Calculated properties

[DFT-r2SCAN] β-Si3N4 (P63/m), O on N's site next to interstitial H, on the N site with 3 Si neighbours at a mean 1.74 Å, net spin 0 μB at charge -2 and 1 μB at charge -3, in a metastable form at charge -2 (remark: it has rearranged away from the named sites; one charge is never the lowest (negative U); the pair isn't bound at some charges; such energies were too low in their lab check): vertical defect-to-conduction-band transition energy, initial charge -3 = 1.40 eV, vertical photoluminescence energy for hole capture at charge -3 = 3.59 eV